Computed values

(102) twin boundary in monoclinic HfO<sub>2</sub> | r2SCAN (remark: not checked against measurements) | excess energy of the grain boundary per unit area: 1.010 J m⁻² | grain boundary excess volume per unit area: 0.29 angstrom
the Σ5 (001) twist grain boundary in bcc W | RPBE (remark: the same calculation in r2SCAN missed its lab check) | excess energy of the grain boundary per unit area: 2.640 J m⁻²
the asymmetric 48.2° grain boundary (5 -7 1)/(-1 -1 1) (Σ15) in L12 Al3Lu | PBEsol (remark: not checked against measurements) | excess energy of the grain boundary per unit area: 0.95 J m⁻²
Σ39 (111) twist grain boundary in fcc Cu | PBEsol (remark: the same calculation in r2SCAN missed its lab check) | excess energy of the grain boundary per unit area: 0.424 J m⁻²